Simulation summary

crystal & symmetry & system & lab value & theory & remark & result \\
\hline
K2 Sn1 Sr1 Te4 & I-42m, no. 121 & under uniaxial strain of -1.5% in the [100] direction & - & DFT (r2SCAN) & - & volume per atom 36.8 Å³ per atom \\
Li1 Mo1 O4 Rb1 & I-4, no. 82 & - & - & PET-OMat-S+D3(BJ) (machine-learned potential) & - & volume per atom 18.4 Å³ per atom \\
ordered Sn0.25Ge0.75 & R3m, no. 160 & - & - & DFT (r2SCAN) & - & lattice parameter a 4.180 Å; unit-cell edge length c 40.99 Å; ρ_calc 5.406 g cm⁻³; mean nearest-neighbour distance 2.521 Å \\
Al1 Ta2 & Fmmm, no. 69 & - & - & hybrid DFT (HSE06) & - & DOS near E_F (about ±0.2 eV) 0.481 states/eV per atom; average Fermi velocity 5.759 10⁵ m/s \\
ordered In1.5Al1.5NAs2 & P3m1, no. 156 & - & - & DFT-LDA & - & volume per atom 20.4 Å³ per atom \\
calcite CaCO3 & - & at 2.5 gigapascals & CaCO3 (R-3c) at ambient pressure: Debye temperature = 495 K (298 K, from elastic constants, sound velocities); CaCO3 (calcite, R-3c) at ambient pressure: C33 = 84 GPa, C44 = 34.05 GPa (single crystal, 298 K), Poisson's ratio = 0.31 (isotropic average), longitudinal speed of sound = 6.26 km/s, transverse speed of sound = 3.42 km/s & DFT (PBEsol) & - & elastic modulus C33 93.83 GPa; elastic modulus C44 37.65 GPa; VRH Poisson's ratio 0.340; polycrystalline P-wave velocity 6.995 km/s; polycrystalline shear wave velocity 3.448 km/s; Debye temperature Θ_D from the average sound velocity 505.7 K \\
Gd3 O1 Zr1 & P-4m2, no. 115 & -4.5% [001] uniaxial strain, lateral dimensions fixed & - & hybrid DFT (HSE06) & - & DOS near E_F (about ±0.4 eV) 0.643 states/eV per atom; maximum local spin moment 7.151 μB; energy difference ΔE with respect to the unstrained lattice 21.78 meV/atom; tension-positive uniaxial stress -6.853 GPa \\
As2 Cu1 In3 S2 & P-4m2, no. 115 & - & - & DFT (PBEsol) & - & elastic modulus C44 32.44 GPa; VRH Poisson's ratio 0.327; polycrystalline P-wave velocity 4.273 km/s; polycrystalline shear wave velocity 2.165 km/s; Debye temperature Θ_D from the average sound velocity 249.4 K \\
Ga2 N6 Sc3 Y1 & P2/m, no. 10 & - & - & hybrid DFT (HSE06) & - & computed band gap E_g 1.62 eV \\
Cd1 Ge2 P4 Si1 & Fmm2, no. 42 & - & - & DFT (PBEsol) & - & volume per atom 19.8 Å³ per atom \\
Cd1 Mg4 Se6 Zn1 & C2/m, no. 12 & - & - & Hartree-Fock & without LO-TO splitting & highest phonon wavenumber at q = 0 (without LO–TO splitting) 326 cm-1 \\
Bi2Sb4O8Se & P-1 & - & - & DFT (PBEsol) & - & direction-averaged hole mass m_h (harmonic mean) 1.033 m0; modulus of rigidity (Hill average) 19.82 GPa; VRH-averaged elastic modulus E 45.68 GPa; VRH Poisson's ratio 0.152; polycrystalline P-wave velocity 2.687 km/s \\